Calculated properties

According to r2SCAN+rVV10, the reaction Hf(NMe2)4 → Hf(NMe2)3* + NMe2* (dissociative adsorption) on bare Ta(110) facet (1.23 nm² simulation cell) has a d(Hf–N) at the TS (bond cleaved) of 2.92 Å and a lower bound on the TS imaginary frequency of 34 cm⁻¹.